Ti_4 cluster supported on a WSe2 monolayer, lowest flat-lying form by r2SCAN+rVV10 => minimum Ti–Ti distance within the cluster 2.67 angstrom, shortest distance to a surface Se atom 2.38 angstrom, net atomic charge summed over the cluster, Bader method 2.98 e, net Hirshfeld spin moment of the cluster 3.1 μ_B, adhesion energy of the cluster to the support, without cluster relaxation energy (positive = attractive) 5.25 eV